First-principles data

Task: estimate the r2SCAN ΔSCF result for the O atom (of those within 4 Å) whose 1s level changes most at an O vacancy holding one H (charge -1; with two electrons trapped on metals) in amorphous indium gallium zinc oxide with an atomic ratio of In:Ga:Zn = 2:3:1 (remark: not checked against measurements; a learned potential made the glass; some sites may ionize in a larger cell; some sites aren't minima in HSE06; some sites include a lasting rearrangement of the glass; most sites are probably less stable than at charge +1).
Answer: site-to-site variation (1σ) in the O 1s core-level shift across 30 sites 0.51 eV